## monoclinic Pd3RbO6 [C2/m]
r²SCANh results
mean atomic volume: 16.4 A^3/atom

## tetragonal MoNb2B2 [P4/mbm]
DFT-r2SCAN results
mean atomic volume: 12.2 A^3/atom